Computed values

When LiHfRhGe in F-43m is calculated with r²SCAN, the mean electron mass is 0.59 electron masses.
When LuGaSe₂ in Pm is calculated with r²SCAN, the mean electron mass is 0.21 electron masses.
We ran r2SCAN+D3(BJ) on Mg5STe4 in I-4m2 and found that its mean electron mass is 0.29 electron masses.
When PtS2O8 in C2/m is calculated with optB88-vdW, the mean electron mass is 2.31 electron masses.
When BeAg2SnS4 in I-4 is calculated with AK13, the mean electron mass is 0.42 electron masses.
We ran MS-B86bl on CsNaS in P-6m2 and found that its mean electron mass is 0.35 electron masses.
When Al₂AsSb in P3m1 is calculated with r²SCAN, the mean electron mass is 0.13 electron masses.
We ran r²SCAN on Mg₂HgZnSeTe₃ in Cm and found that its mean electron mass is 0.10 electron masses.
We ran r²SCAN on CaPbCdO₂Cl₂ in Cm (remark: doubtful) and found that its mean electron mass is 0.91 electron masses.
We ran r2SCAN+D4 on Ba₃Ca₃SeS₅ in Cm (remark: doubtful) and found that its mean electron mass is 0.43 electron masses.
We ran r²SCAN on TiIrZnAl in F-43m and found that its mean electron mass is 1.29 electron masses.
We ran rVV10 on InAt₃ in C2/m (remark: doubtful) and found that its mean electron mass is 0.08 electron masses.
When MgZn₃Se₂Te₂ in P3m1 is calculated with PBEsol, the mean electron mass is 0.09 electron masses.
When CdAlBiTe in R3m is calculated with r²SCAN, the mean electron mass is 0.03 electron masses.
When MgCd₃Zn₂S₆ in P3m1 is calculated with r²SCAN, the mean electron mass is 0.20 electron masses.
We ran PBEsol on SrLu₂S₄ in Fd-3m and found that its mean electron mass is 0.48 electron masses.
When Ba₄SeTe₃ in Pmmm is calculated with LDA (remark: doubtful), the mean electron mass is 0.33 electron masses.
We ran r2SCAN+rVV10 on Zn₆SeSTe₄ in I222 and found that its mean electron mass is 0.10 electron masses.
We ran TPSS on NaLiS₂ in P-6m2 and found that its mean electron mass is 0.27 electron masses.
When chromium diphosphide in P6₃/mmc is calculated with SOGGA11 (remark: doubtful: the gap is so narrow that the bands may be inverted), the mean electron mass is 0.71 electron masses.
When Cd₃Sc₃As₃Se₂S in Cm is calculated with PBEsol (remark: doubtful: it relaxed to a cell whose proportions differ from the given one's by over 8%), the mean electron mass is 0.20 electron masses.
When Pb2CdSnSe4 in R3m is calculated with SCAN+rVV10 (remark: doubtful), the mean electron mass is 0.15 electron masses.
We ran r2SCAN+rVV10 on KAuO in I4/mmm and found that its mean electron mass is 0.55 electron masses.
We ran LDA on Lu₂YAlO₆ in R-3 and found that its mean electron mass is 0.46 electron masses.
We ran AM05 on NiZnSn₂O₆ in R3 and found that its mean electron mass is 0.23 electron masses.
When Ba₂MgO₃ in Immm is calculated with LDA, the mean electron mass is 0.48 electron masses.
We ran HSE06+D3(BJ) on diindium pentatelluride in C2/m and found that its mean electron mass is 0.26 electron masses.
When SnSi₅C₆ in P1 is calculated with HSE06, the mean electron mass is 0.31 electron masses.
When CsCuC₂ in P4/mmm is calculated with r2SCAN+SOC, the mean electron mass is 0.44 electron masses.
When Ge4O2SBr2 in C2/m is calculated with PBEsol, the mean electron mass is 0.32 electron masses.
We ran SOGGA11 on SrCa₂In₂As₄ in C2/m and found that its mean electron mass is 0.34 electron masses.
When InAu₂AsSe₄ in P1 is calculated with PBEsol, the mean electron mass is 0.34 electron masses.